* [Bi(NH2OH)(OH)(H2O)6]²⁺ complex in water, distorted dodecahedral, singlet, ligand bound by 1 amine N, protonated at O on N; ligand, in any protonation state: hydroxylamine: ωB97M-V/SMD//B3LYP-D4 with no outer waters Bi–ligand Wiberg bond order (amine N donor) 0.40, bond order between bismuth and coordinated OH⁻ from Wiberg analysis 0.58, WBI_min(Bi–OH2) 0.09, maximum Bi–OH₂ Wiberg bond index 0.25